Computed values

Task: estimate the MACE-MPA-0 (machine-learned potential) result for trigonal Ga₃AlN₂Sb₂ in P3m1, #156.
Answer: mean atomic volume 18.8 Å³/atom